Calculated properties

ordered W$_{0.5}$Mo$_{0.5}$SeS [No. 187], interstitial H atom (H$_{\mathrm{i}}$), at the defect's most favorable μ limit by r2SCAN+rVV10 with HSE06 band edges => ΔH$_f$ (E$_F$ = E$_{VBM}$ + E$_g$/2) 1.47 eV